Simulation summary

Formula, Symmetry, Functional, Result, observed
BaRh4Sn6, I-42m, PET-OMAD-S (machine-learned potential), C44 64.78 GPa; ν_H 0.267; longitudinal wave velocity of the polycrystalline aggregate 4.584 km/s; polycrystalline shear wave velocity 2.585 km/s; Debye characteristic temperature from elastic data 308.2 K, -
Al6CuNiPt2, "P3m1, #156", MACE-MPA-0 (machine-learned potential), C44 70.33 GPa; ν_H 0.285; longitudinal wave velocity of the polycrystalline aggregate 5.613 km/s; polycrystalline shear wave velocity 3.075 km/s; Debye characteristic temperature from elastic data 411.3 K, -
In3Cs2, "I4/mmm, #139", DFT-PBEsol, C44 9.12 GPa; ν_H 0.253; longitudinal wave velocity of the polycrystalline aggregate 2.530 km/s; polycrystalline shear wave velocity 1.454 km/s; Debye characteristic temperature from elastic data 141.7 K, -
K2TeI4, "I4/mmm, #139", PBEsol+D3, C44 3.73 GPa; ν_H 0.284; longitudinal wave velocity of the polycrystalline aggregate 2.178 km/s; polycrystalline shear wave velocity 1.196 km/s; Debye characteristic temperature from elastic data 114.5 K, -
NbRhPtPd, I-4m2, PET-OMAD-S (machine-learned potential), C44 135.9 GPa; ν_H 0.309, -
Sn4PbS5, "I4, #79", DFT-PBEsol, C44 16.38 GPa; ν_H 0.242; longitudinal wave velocity of the polycrystalline aggregate 3.885 km/s; polycrystalline shear wave velocity 2.267 km/s; Debye characteristic temperature from elastic data 259.0 K, -
CoCu3Al5, I-4m2, PET-OMat-S (machine-learned potential), C44 13.98 GPa; ν_H 0.399; longitudinal wave velocity of the polycrystalline aggregate 5.235 km/s; polycrystalline shear wave velocity 2.143 km/s; Debye characteristic temperature from elastic data 290.0 K, -
GaAlO3, R3c, DFT-PBEsol, C44 109.2 GPa; ν_H 0.273; longitudinal wave velocity of the polycrystalline aggregate 8.640 km/s; polycrystalline shear wave velocity 4.829 km/s; Debye characteristic temperature from elastic data 766.1 K, -
SnAl2SrBa2O9, "P-3m1, #164", MACE-MPA-0 (machine-learned potential), C44 67.54 GPa; Γ-point frequency of the computational cell's topmost phonon branch 628.3 cm⁻¹; enthalpy of mixing ΔH_mix from the P-3m1 end members Sr3Al2SnO9 and Ba3Al2SnO9 -0.062 meV atom⁻¹; ν_H 0.282; longitudinal wave velocity of the polycrystalline aggregate 6.349 km/s; polycrystalline shear wave velocity 3.501 km/s, -
KNa2Au3P2, R-3m, SevenNet-0+D3(BJ) (machine-learned potential), C44 12.37 GPa; ν_H 0.359; longitudinal wave velocity of the polycrystalline aggregate 2.718 km/s; polycrystalline shear wave velocity 1.274 km/s; Debye characteristic temperature from elastic data 151.5 K, -
Co4Pd, R-3m, SevenNet-l3i5 (machine-learned potential), C44 63.52 GPa; ν_H 0.333; longitudinal wave velocity of the polycrystalline aggregate 5.569 km/s; polycrystalline shear wave velocity 2.784 km/s; Debye characteristic temperature from elastic data 405.8 K, -
NiMnSrGe2, "I-4m2, #119", PET-OMat-S (machine-learned potential), C44 61.05 GPa; ν_H 0.169; longitudinal wave velocity of the polycrystalline aggregate 4.354 km/s; polycrystalline shear wave velocity 2.748 km/s; Debye characteristic temperature from elastic data 344.3 K, -
CdCoMnSi, "P4mm, #99", MACE-MPA-0 (machine-learned potential), C44 74.50 GPa; ν_H 0.267; longitudinal wave velocity of the polycrystalline aggregate 4.997 km/s; polycrystalline shear wave velocity 2.815 km/s; Debye characteristic temperature from elastic data 389.6 K, -
Ga2SiSe, "I-42d, #122", DFT-HSE06, C44 47.13 GPa; ν_H 0.245; longitudinal wave velocity of the polycrystalline aggregate 5.040 km/s; polycrystalline shear wave velocity 2.927 km/s; Debye characteristic temperature from elastic data 339.2 K, -
Cd5SSe3Te, "R3m, #160", Stillinger-Weber (force field), C44 27.30 GPa; ν_H 0.264; longitudinal wave velocity of the polycrystalline aggregate 3.993 km/s; polycrystalline shear wave velocity 2.263 km/s; Debye characteristic temperature from elastic data 246.0 K, -
AlCoY2, "P4/mmm, #123", PET-OMat-S (machine-learned potential), C44 41.69 GPa; ν_H 0.303; longitudinal wave velocity of the polycrystalline aggregate 4.655 km/s; polycrystalline shear wave velocity 2.475 km/s; Debye characteristic temperature from elastic data 296.9 K, -
Mo2NbTi, "Fm-3m, #225", DFT-PBEsol, C44 36.25 GPa; ν_H 0.389; longitudinal wave velocity of the polycrystalline aggregate 5.623 km/s; polycrystalline shear wave velocity 2.399 km/s; Debye characteristic temperature from elastic data 321.9 K, -
Ir2FeTi3, "P4/mmm, #123", PET-OMat-S (machine-learned potential), C44 68.10 GPa; ν_H 0.334; longitudinal wave velocity of the polycrystalline aggregate 5.161 km/s; polycrystalline shear wave velocity 2.580 km/s; Debye characteristic temperature from elastic data 354.2 K, -
BP, P42/mnm, DFT-PBEsol, C44 135.4 GPa; ν_H 0.187; Vickers hardness H_V from an empirical formula 18.53 GPa; longitudinal wave velocity of the polycrystalline aggregate 10.59 km/s; polycrystalline shear wave velocity 6.570 km/s; Debye characteristic temperature from elastic data 936.7 K, "BP (F-43m): Poisson's ratio 0.19, Debye temperature 985 K; BP (sphalerite, F-43m): Knoop hardness 3200 kgf/mm²"
NiPd3PtFe5, "P4mm, #99", PET-OMat-S (machine-learned potential), C44 102.8 GPa; ν_H 0.220; longitudinal wave velocity of the polycrystalline aggregate 4.579 km/s; polycrystalline shear wave velocity 2.743 km/s; Debye characteristic temperature from elastic data 381.0 K, -
KBaHgSb, F-43m, DFT-PBEsol, C44 19.05 GPa; ν_H 0.242; longitudinal wave velocity of the polycrystalline aggregate 2.800 km/s; polycrystalline shear wave velocity 1.633 km/s; Debye characteristic temperature from elastic data 166.3 K, -
SnZrScC, "P63mc, #186", PET-OMat-S (machine-learned potential), C44 64.83 GPa; ν_H 0.234; longitudinal wave velocity of the polycrystalline aggregate 5.647 km/s; polycrystalline shear wave velocity 3.329 km/s; Debye characteristic temperature from elastic data 417.6 K, -
Pb3Mg2S3Se2, "R-3m, #166", PET-MAD-S 1.6 (machine-learned potential), C44 39.38 GPa; ν_H 0.279; longitudinal wave velocity of the polycrystalline aggregate 3.943 km/s; polycrystalline shear wave velocity 2.183 km/s; Debye characteristic temperature from elastic data 250.6 K, -
NiPt3Co2, "P-3m1, #164", PET-OMat-S (machine-learned potential), C44 69.91 GPa; ν_H 0.306; longitudinal wave velocity of the polycrystalline aggregate 4.566 km/s; polycrystalline shear wave velocity 2.412 km/s; Debye characteristic temperature from elastic data 337.0 K, -
Al3Ag2CuY3, "P-62m, #189", PET-MAD-S 1.6 (machine-learned potential), C44 58.74 GPa; Γ-point frequency of the computational cell's topmost phonon branch 279.8 cm⁻¹; enthalpy of mixing ΔH_mix from the P-62m end members YAgAl and YCuAl -11.72 meV atom⁻¹; ν_H 0.268; longitudinal wave velocity of the polycrystalline aggregate 4.844 km/s; polycrystalline shear wave velocity 2.727 km/s, -
Ni4NbP2, "P42/mnm, #136", MACE-MPA-0 (machine-learned potential), C44 92.79 GPa; ν_H 0.329; longitudinal wave velocity of the polycrystalline aggregate 6.242 km/s; polycrystalline shear wave velocity 3.153 km/s; Debye characteristic temperature from elastic data 461.1 K, -
AlGa8Ni6, "R-3, #148", MACE-MPA-0 (machine-learned potential), C44 60.66 GPa; ν_H 0.273; longitudinal wave velocity of the polycrystalline aggregate 5.421 km/s; polycrystalline shear wave velocity 3.030 km/s; Debye characteristic temperature from elastic data 415.4 K, -
Co3U2Ge, "P63/mmc, #194", SevenNet-0 (machine-learned potential), C44 2.26 GPa; ν_H 0.455, -
ZnHgSe2, "I-42d, #122", DFT-r2SCAN, C44 29.49 GPa; ν_H 0.338; longitudinal wave velocity of the polycrystalline aggregate 3.538 km/s; polycrystalline shear wave velocity 1.750 km/s; Debye characteristic temperature from elastic data 197.8 K, -
IrFeLaSi2, "I-4m2, #119", PET-OMat-S (machine-learned potential), C44 92.27 GPa; ν_H 0.233; longitudinal wave velocity of the polycrystalline aggregate 5.200 km/s; polycrystalline shear wave velocity 3.069 km/s; Debye characteristic temperature from elastic data 392.7 K, -
GaRh2V, "P4/mmm, #123", PET-OMat-S (machine-learned potential), C44 107.4 GPa; ν_H 0.304; longitudinal wave velocity of the polycrystalline aggregate 5.678 km/s; polycrystalline shear wave velocity 3.014 km/s; Debye characteristic temperature from elastic data 417.3 K, -
SnCdPb2Se4, "R3m, #160", DFT-PBEsol, C44 30.46 GPa; ν_H 0.320; longitudinal wave velocity of the polycrystalline aggregate 3.445 km/s; polycrystalline shear wave velocity 1.774 km/s; Debye characteristic temperature from elastic data 198.9 K, -